First-principles data

Q: What does HSE06 hybrid DFT give for a Co_{Al} center in wurtzite aluminium nitride (charge +1, spin 5/2, about C3v symmetry, nucleus: Al with 4 N at 1.88 to 1.92 Å, 3.13 Å from the atom with the most spin, mean of 6 alike) (remark: the isotropic part lacks core polarization)?
A: The isotropic component of the aluminum-27 hyperfine interaction is 1.06 MHz and the axial part b of the aluminum-27 hyperfine interaction (A∥ = A_iso + 2b) is 0.81 MHz.

Task: estimate the r2SCAN on HSE06 geometries result for Mg on Al's site next to Y on Al's site in alpha-Al2O3 (R-3c) (charge 0, spin 1/2, about C1 symmetry, nucleus: Al with 6 O at 1.85 to 1.96 Å, 1.96 Å from the atom with the most spin) (remark: the isotropic part lacks core polarization).
Answer: isotropic component of the aluminum-27 hyperfine interaction -12.1 MHz and axial part b of the aluminum-27 hyperfine interaction (A∥ = A_iso + 2b) 1.62 MHz